a-InGaZnO4 obtained at a quenching rate of 270 K ps⁻¹, O atom (bonded to 2 In and 2 Ga; to 1 In and 2 Ga without the defect; 2.88 Å from the defect) at an O vacancy (charge 0; the missing O was bonded to 2 In and 1 Ga; nearest metals In at 1.0 Å, In at 2.2 Å, Ga at 2.9 Å, Ga at 3.4 Å and Zn at 3.7 Å) by HSE06 on r²SCAN geometries (remark: such values missed their lab check; a learned potential made the glass; the structure isn't a minimum in HSE06) → ¹⁷O quadrupolar coupling constant C_Q 2.13 MHz